Computed values

amorphous InGaZnO4 (cooled at 3 K/ps), Ga atom (bonded to 4 O at 1.84 to 1.88 Å), defect-free, quenched sample 3; r²SCAN (remark: such values missed their lab check; a learned potential made the glass); ⁷¹Ga QCC (C_Q): 7.3 MHz; quadrupolar asymmetry parameter η$_{Q}$: 0.47